Calculated properties

| Formula | Case | Functional | Shortest B–N bond length, q = +3 [Å] | Shortest B–N bond length, q = +2 [Å] | Shortest B–N bond length, q = -1 [Å] | Shortest B–N bond length, q = -2 [Å] | Shortest B–N bond length, q = -3 [Å] |
|---|---|---|---|---|---|---|---|
| alpha-Si3N4 | interstitial B | r²SCAN | 1.53 | 1.61 | 1.48 | 1.46 | 1.55 |